With DFT-HSE06, we obtain for a two-Si-coordinated N dangling bond with extra H near the interface of Si3N4 and the polar faces of Al0.25Ga0.75N (depth 1.8 Å in a-Si3N4 from interface 2 with the N face (000-1) of Al0.25Ga0.75N) (remark: one site in one model; shallow levels aren't counted; a lower structure may be missing) a stable charge state q for EF anywhere in the Al0.25Ga0.75N band gap of 0.00 e.
With DFT-r2SCAN, we obtain for Al_Si near the SiO2/Al0.25Ga0.75N polar-face interfaces (amorphous SiO2 on Al0.25Ga0.75N(0001) (metal polarity), interface 1, 2.4 Å into the SiO2, O coordination 4) (remark: one site in one model; shallow levels aren't counted) a stable charge state q for EF anywhere in the Al0.25Ga0.75N band gap of -1 e.